{"compound": "AlFeTb2O6", "space_group": "P2_1/c, #14", "method": "PBE+U", "formation energy from the elements [eV/atom]": -3.31}
{"compound": "YTaP2Cl2", "space_group": "P-6m2", "method": "DFT-LDA", "formation energy from the elements [eV/atom]": -0.50}
{"compound": "Zn3CdS2Te2", "space_group": "Amm2, #38", "system": "Imm2 atomic arrangement", "method": "PET-MAD-S 1.6 (machine-learned potential)", "formation energy from the elements [eV/atom]": -0.71}
{"compound": "In5CuSe8", "space_group": "F-43m, #216", "method": "TPSS", "remark": "doubtful: it includes the strain energy of another functional's geometry", "formation energy from the elements [eV/atom]": -0.49}
{"compound": "DyFePb", "space_group": "Pnma", "method": "DFT (PBE)", "formation energy from the elements [eV/atom]": -0.07}
{"compound": "Al4Ni4CoMn", "space_group": "P4mm, #99", "method": "SevenNet-0 (machine-learned potential)", "formation energy from the elements [eV/atom]": -0.54}
{"compound": "ordered Sc0.8Ga0.2N", "space_group": "R-3m, #166", "method": "DFT (PBEsol)", "formation energy from the elements [eV/atom]": -1.67}
{"compound": "SbFeCTe", "space_group": "Pmn2_1, #31", "method": "r2SCAN meta-GGA", "remark": "doubtful: it includes the strain energy of another functional's geometry", "formation energy from the elements [eV/atom]": 0.74}
{"compound": "ReSSe", "space_group": "R3m, #160", "method": "r2SCAN meta-GGA", "remark": "doubtful: it includes the strain energy of another functional's geometry", "formation energy from the elements [eV/atom]": -0.23}
{"compound": "InGaAsSb", "space_group": "Pmm2", "method": "PBEsol+D3(BJ)", "formation energy from the elements [eV/atom]": -0.08}
{"compound": "Al2BiLaO6", "space_group": "P-3m1, #164", "method": "DFT (PBEsol)", "formation energy from the elements [eV/atom]": -2.59}
{"compound": "NbTaPdSe6", "space_group": "Cm, #8", "method": "r2SCAN+rVV10", "formation energy from the elements [eV/atom]": -0.80}
{"compound": "Pb2SSe", "space_group": "P21/m", "method": "DFT (PBE)", "formation energy from the elements [eV/atom]": -0.55}
{"compound": "Al3In2PAs4", "space_group": "Cm, #8", "method": "MACE-MPA-0 (machine-learned potential)", "formation energy from the elements [eV/atom]": -0.38}
{"compound": "ordered In0.75Ga0.25Sb", "space_group": "R3m, #160", "method": "PET-OMat-S (machine-learned potential)", "formation energy from the elements [eV/atom]": -0.11}
{"compound": "Cu10MnPr", "space_group": "Cmmm, #65", "method": "DFT (PBE)", "formation energy from the elements [eV/atom]": -0.04}
{"compound": "V3Hf3C4", "space_group": "P3m1, #156", "method": "MACE-MPA-0 (machine-learned potential)", "formation energy from the elements [eV/atom]": -0.46}
{"compound": "CoNbS4", "space_group": "P-6m2", "method": "PBE+D3(BJ)", "formation energy from the elements [eV/atom]": -0.72}
{"compound": "VWSi4", "space_group": "Cmmm, #65", "method": "DFT (PBEsol)", "remark": "doubtful: it includes the strain energy of another functional's geometry", "formation energy from the elements [eV/atom]": -0.48}
{"compound": "ZrHf2GeSe8", "space_group": "R3m, #160", "method": "DFT (PBE)", "formation energy from the elements [eV/atom]": -0.78}
{"compound": "NiSc3Ge3", "space_group": "Pnma, #62", "method": "DFT (PBE)", "formation energy from the elements [eV/atom]": -0.79}
{"compound": "ordered NaCl0.8I0.2", "space_group": "P4/mmm, #123", "method": "DFT-LDA", "remark": "doubtful: it includes the strain energy of another functional's geometry", "formation energy from the elements [eV/atom]": -1.67}
{"compound": "ordered CdS0.5Se0.5", "space_group": "R-3m, #166", "method": "DFT (PBE)", "remark": "doubtful: it includes the strain energy of another functional's geometry", "formation energy from the elements [eV/atom]": -0.46}
{"compound": "MoW2VSe8", "space_group": "P-6m2, #187", "method": "DFT (PBE)", "remark": "doubtful: it includes the strain energy of another functional's geometry", "formation energy from the elements [eV/atom]": -0.60}